HSE06+D3 predicts that CClSb (space group I4mm) has a cell volume per atom of 41.8 Å3/atom. HSE06+D3 gives GeH3BCl5NSi (space group P2_1/m) a minimum distance from Si to its nearest neighbors of 1.716 Å and a longest Si–neighbour distance in the first coordination sphere of 1.716 Å.